DFT results

At the DFT (PBEsol) level, VTiSiC3 (P3m1) (at 1.5 GPa) shows a lowest zone-center optical phonon frequency (negative if imaginary) of 95.43 cm^-1.